Computed values

We ran r2SCAN + spin-orbit coupling on electrons in Sr(ClO3)2 (Fdd2) and found that its max. power factor/τ (T = 300 K) is 10 ×10¹⁰ W/(m K² s), its max. power factor/τ (T = 600 K) is 17 ×10¹⁰ W/(m K² s) and its max. power factor/τ (T = 900 K) is 18 ×10¹⁰ W/(m K² s).
When electrons in Ba2Zn2ClF7 (P21/m) is calculated with r2SCAN + spin-orbit coupling, the S (900 K, doping 1e+18 cm⁻³) is -562 μV/K, the S (900 K, doping 1e+19 cm⁻³) is -365 μV/K and the S (900 K, doping 1e+20 cm⁻³) is -179 μV/K.